Compound, Space group, System, Functional, Remark, Result
Hg4 S1 Te3, P4̄3m, "phosphorus-on-tellurium substitution (P_Te), 1 in 12", PET-OMAD-S+D3(BJ) (machine-learned potential), -, substitution energy 0.70 eV
As1 O4 Sb1, -, "chlorine-on-oxygen substitution (Cl_O) (site 3 of 3) in a sheet, 1 in 16", r²SCAN, -, total spin moment ms of the cell 1 Bohr magnetons; maximum local spin moment 0.262 Bohr magnetons
La1 Nb2 O8 Y1, C2, "molybdenum-on-niobium substitution (Mo_Nb) (site 2 of 2), 1 in 4", r2SCAN+rVV10, doubtful: it includes the strain energy of another functional's geometry, substitution energy 3.36 eV
AuScSSe, P3m1, "sheet, 3 layers", PBE+D3(BJ), doubtful, work function 5.11 eV